DFT results

crystal & system & theory & remark & result \\
\hline
polar orthorhombic (Pca21) Hf0.5Zr0.5O2 with Ba on 3.12% of the cation sites and compensating vacancies on 1.56% of the O sites & (111) film at -2% biaxial strain, one quasi-random Zr16Hf15BaO63 cell & r²SCAN+rVV10 & - & effective coordination number of Ba 6.9; mean bond length around Ba 2.579 Å; effective coordination number of Hf 6.7; mean bond length around Hf 2.115 Å; effective coordination number of Zr 6.7; mean bond length around Zr 2.131 Å \\
polar orthorhombic (Pca21) HfO2 with Ba on 3.12% of the cation sites and compensating vacancies on 1.56% of the O sites & (001) film, equibiaxial strain 0%, one SQS realization, cell contents Hf31BaO63 & r²SCAN+rVV10 & - & effective coordination number of Ba 6.9; mean bond length around Ba 2.590 Å; effective coordination number of Hf 6.7; mean bond length around Hf 2.129 Å; effective coordination number of O 3.3; mean bond length around O 2.129 Å \\
tetragonal (P42/nmc) ZrO2 with Ba on 3.12% of the cation sites and compensating vacancies on 1.56% of the O sites & clamped to the polar phase's (111) plane at +1% biaxial strain, in its own lowest orientation, one quasi-random Zr31BaO63 cell & r²SCAN+rVV10 & the tetragonal cell is distorted, and is tetragonal only on average & effective coordination number of Ba 8.1; mean bond length around Ba 2.625 Å; effective coordination number of Zr 6.6; mean bond length around Zr 2.152 Å; effective coordination number of O 3.3; mean bond length around O 2.155 Å \\